Simulation summary

compound; system; method; remark; result
Ta(CH3)2(NH2)Cl2* + CH3* formation from Ta(CH3)3(NH2)Cl2* on the (10-11) plane of ε-TaN with a terminating N layer; -; r2SCAN+rVV10//rev-vdW-DF2; "this method puts whole depositions too far uphill; a bond is so stretched that an adsorbate may be little more than its pieces; a pose with a barely broken bond is lower"; ΔE of reaction with adsorbates at infinite separation -2.30 eV
reaction iPr-amd* → CH3CH(CH3)NCCH3* + CH3CH(CH3)N* on Al/Cu-terminated θ-CuAl2(101); iPr-amd: N,N'-diisopropylacetamidinate; r2SCAN+rVV10//rev-vdW-DF2; not checked against measurements; ΔE of reaction with adsorbates at infinite separation -0.49 eV
surface reaction cyclo[CCCH2CHCCHCHCH](ads) → cyclo[CCCHCHCCHCHCH](ads) + H(ads) on Rh(100); -; rev-vdW-DF2; not checked against measurements; ΔE of reaction with adsorbates at infinite separation 0.09 eV
H-covered AlN(0001) surface with (2×2) periodicity and N adatoms; "reaction GeH4(g) + H* → GeH3* + H2(g) (exchange with a surface group; the molecule's H atom bonds to the surface group's H atom, and the rest of the molecule stays on the surface) at a surface N adatom, 1.00 nm² cell"; r2SCAN+rVV10; "not checked against measurements; the product isn't quite the equation's"; energy change from separated reactants to products still adsorbed on the surface 2.26 eV
chlorinated (-111)-oriented slab of monoclinic HfO2 with 9.2 × 10¹⁴ chlorine atoms per cm²; ligand transfer Cl* + Si(CH3)3(NMe2) → NMe2* + SiCl(CH3)3, which hands NMe2 to a top Hf atom (originally bonded to 4 O and 3 Cl), 1.31 nm² cell; HSE06-D3(BJ)//r2SCAN+rVV10; "not checked against measurements; a far lower form of the product probably exists; includes the strain of a crowded layer"; reaction energy with products still adsorbed, relative to the separated reactants 0.95 eV
elementary step SiHF* → SiF* + H* at the Co/Si-terminated (110) surface of CoSi2; -; r2SCAN+rVV10//rev-vdW-DF2; not checked against measurements; ΔE of reaction with adsorbates at infinite separation -0.68 eV
*Al(CH3CH(CH2)CH3)3F → *Al(CH3CH(CH2)CH3)3 + *F on RuAl(110) (Al/Ru termination); -; rev-vdW-DF2; this method puts whole depositions too far uphill; ΔE of reaction with adsorbates at infinite separation -0.25 eV
reaction Al(Me-amd)I2* → AlI2* + Me-amd* on Al/Cu-terminated η2-CuAl(001) (axes b < c < a); Me-amd: N,N'-dimethylacetamidinate; optB88-vdW//rev-vdW-DF2; this method puts whole depositions too far uphill; ΔE of reaction with adsorbates at infinite separation 0.34 eV